r2SCAN+U+rVV10 and HSE06 run on titanium tribromide (space group P-1, No. 2) finished: strongest infrared line = 226 cm-1, strongest infrared line's intensity = 366 km/mol, total infrared intensity = 845 km/mol, highest polar longitudinal frequency = 332 cm-1
r2SCAN+rVV10 and r2SCAN run on In8Te12S3 (space group C2/c, No. 15) finished: strongest infrared line = 284 cm-1, strongest infrared line's intensity = 674 km/mol, total infrared intensity = 5507 km/mol, highest polar longitudinal frequency = 307 cm-1
r2SCAN+rVV10 and r2SCAN run on Ba2Ca2BiPO (space group I4mm, No. 107) finished: strongest infrared line = 158 cm-1, strongest infrared line's intensity = 1382 km/mol, total infrared intensity = 4162 km/mol, highest polar longitudinal frequency = 355 cm-1
r2SCAN+U and HSE06 run on ZnNi2AsO6 (space group P1, No. 1) finished: strongest infrared line = 576 cm-1, strongest infrared line's intensity = 944 km/mol, total infrared intensity = 6102 km/mol, highest polar longitudinal frequency = 722 cm-1
r2SCAN meta-GGA run on cesium hexafluoroniobate (space group R-3, No. 148) finished: strongest infrared line = 593 cm-1, strongest infrared line's intensity = 1282 km/mol, total infrared intensity = 2325 km/mol, highest polar longitudinal frequency = 681 cm-1
r2SCAN meta-GGA run on high-temperature Ba3Y(BO3)3 finished: strongest infrared line = 1181 cm-1, strongest infrared line's intensity = 3746 km/mol, total infrared intensity = 12560 km/mol, highest polar longitudinal frequency = 1315 cm-1
r2SCAN meta-GGA run on cubic K2LiAlF6 (space group Fm-3m, No. 225) finished: strongest infrared line = 572 cm-1, strongest infrared line's intensity = 975 km/mol, total infrared intensity = 2613 km/mol, highest polar longitudinal frequency = 653 cm-1
r2SCAN meta-GGA run on BiMg2SbO6 (space group R3) finished: strongest infrared line = 362 cm-1, strongest infrared line's intensity = 1861 km/mol, total infrared intensity = 8600 km/mol, highest polar longitudinal frequency = 685 cm-1
r2SCAN+U and HSE06 run on Zr15VO32 (space group P1) finished: strongest infrared line = 399 cm-1, strongest infrared line's intensity = 4134 km/mol, total infrared intensity = 61122 km/mol, highest polar longitudinal frequency = 820 cm-1
r2SCAN+rVV10 and r2SCAN run on potassium hexabromostannate (space group P4/mnc, No. 128) finished: strongest infrared line = 217 cm-1, strongest infrared line's intensity = 213 km/mol, total infrared intensity = 810 km/mol, highest polar longitudinal frequency = 236 cm-1
r2SCAN+rVV10 and r2SCAN run on BaTm2S4 (space group Pnma, No. 62) finished: strongest infrared line = 191 cm-1, strongest infrared line's intensity = 1090 km/mol, total infrared intensity = 3121 km/mol, highest polar longitudinal frequency = 337 cm-1
r2SCAN+U and HSE06 run on Cs2MnF5 (space group P4/mmm) finished: strongest infrared line = 555 cm-1, strongest infrared line's intensity = 714 km/mol, total infrared intensity = 1512 km/mol, highest polar longitudinal frequency = 600 cm-1
r2SCAN meta-GGA run on NaVO2F2 (space group P21) finished: strongest infrared line = 583 cm-1, strongest infrared line's intensity = 1866 km/mol, total infrared intensity = 4851 km/mol, highest polar longitudinal frequency = 1095 cm-1
r2SCAN meta-GGA run on anticotunnite lithia finished: strongest infrared line = 295 cm-1, strongest infrared line's intensity = 362 km/mol, total infrared intensity = 1435 km/mol, highest polar longitudinal frequency = 747 cm-1
r2SCAN+U+rVV10 and HSE06 run on Ba2VSe4 (space group P21/m) finished: strongest infrared line = 309 cm-1, strongest infrared line's intensity = 441 km/mol, total infrared intensity = 1450 km/mol, highest polar longitudinal frequency = 379 cm-1
r2SCAN meta-GGA run on Ba2VO3(PO4) (space group Cm, No. 8) finished: strongest infrared line = 831 cm-1, strongest infrared line's intensity = 1637 km/mol, total infrared intensity = 8850 km/mol, highest polar longitudinal frequency = 1122 cm-1
r2SCAN meta-GGA run on CdSiAsP (space group I2_12_12_1, No. 24) finished: strongest infrared line = 461 cm-1, strongest infrared line's intensity = 297 km/mol, total infrared intensity = 1286 km/mol, highest polar longitudinal frequency = 479 cm-1
r2SCAN and HSE06 run on SrY2RhO6 (space group P21/c) finished: strongest infrared line = 404 cm-1, strongest infrared line's intensity = 1255 km/mol, total infrared intensity = 9182 km/mol, highest polar longitudinal frequency = 710 cm-1
r2SCAN+U and HSE06 run on CuCo2(PO4)2 (space group P-1) finished: strongest infrared line = 963 cm-1, strongest infrared line's intensity = 1890 km/mol, total infrared intensity = 8398 km/mol, highest polar longitudinal frequency = 1169 cm-1
r2SCAN+rVV10 and r2SCAN run on Sm3Au3Sb4 (space group I-43d, No. 220) finished: strongest infrared line = 126 cm-1, strongest infrared line's intensity = 365 km/mol, total infrared intensity = 998 km/mol, highest polar longitudinal frequency = 163 cm-1
r2SCAN+U and HSE06 run on MnCrNbO6 (space group P4_2nm, No. 102) finished: strongest infrared line = 440 cm-1, strongest infrared line's intensity = 3050 km/mol, total infrared intensity = 13767 km/mol, highest polar longitudinal frequency = 801 cm-1
r2SCAN+rVV10 and r2SCAN run on Ag3NbTe2Se2 (space group Cmm2, No. 35) finished: strongest infrared line = 284 cm-1, strongest infrared line's intensity = 74.5 km/mol, total infrared intensity = 212 km/mol, highest polar longitudinal frequency = 288 cm-1
r2SCAN and HSE06 run on La2ZnRuO6 (space group R-3, No. 148) finished: strongest infrared line = 369 cm-1, strongest infrared line's intensity = 3324 km/mol, total infrared intensity = 9879 km/mol, highest polar longitudinal frequency = 685 cm-1
r2SCAN+rVV10 and HSE06 run on K3Pb2Cl8 (space group P-1, No. 2) finished: strongest infrared line = 79 cm-1, strongest infrared line's intensity = 431 km/mol, total infrared intensity = 1663 km/mol, highest polar longitudinal frequency = 220 cm-1
r2SCAN meta-GGA run on weberite-type Dy3TaO7 (space group C222_1, No. 20) finished: strongest infrared line = 291 cm-1, strongest infrared line's intensity = 1442 km/mol, total infrared intensity = 11542 km/mol, highest polar longitudinal frequency = 893 cm-1
r2SCAN+rVV10 and r2SCAN run on ZnBeTe2 (space group Pmc2_1, No. 26) finished: strongest infrared line = 404 cm-1, strongest infrared line's intensity = 295 km/mol, total infrared intensity = 1009 km/mol, highest polar longitudinal frequency = 485 cm-1
r2SCAN and HSE06 run on spinel Co2MnS4 finished: strongest infrared line = 378 cm-1, strongest infrared line's intensity = 177 km/mol, total infrared intensity = 318 km/mol, highest polar longitudinal frequency = 382 cm-1
r2SCAN meta-GGA run on Li2SnS3 (space group C2/c) finished: strongest infrared line = 240 cm-1, strongest infrared line's intensity = 373 km/mol, total infrared intensity = 3475 km/mol, highest polar longitudinal frequency = 384 cm-1
r2SCAN meta-GGA run on AgCd2AlS4 (space group I-42m, No. 121) finished: strongest infrared line = 429 cm-1, strongest infrared line's intensity = 924 km/mol, total infrared intensity = 2554 km/mol, highest polar longitudinal frequency = 459 cm-1
r2SCAN+rVV10 and r2SCAN run on ZnIn2SeS3 (space group P1, No. 1) finished: strongest infrared line = 286 cm-1, strongest infrared line's intensity = 507 km/mol, total infrared intensity = 1904 km/mol, highest polar longitudinal frequency = 347 cm-1
r2SCAN meta-GGA run on Y3AlS6 (space group Cmc2_1, No. 36) finished: strongest infrared line = 455 cm-1, strongest infrared line's intensity = 474 km/mol, total infrared intensity = 5087 km/mol, highest polar longitudinal frequency = 484 cm-1
r2SCAN and HSE06 run on Mn2AlCr3Se8 (space group R-3m, No. 166) finished: strongest infrared line = 257 cm-1, strongest infrared line's intensity = 1222 km/mol, total infrared intensity = 3075 km/mol, highest polar longitudinal frequency = 336 cm-1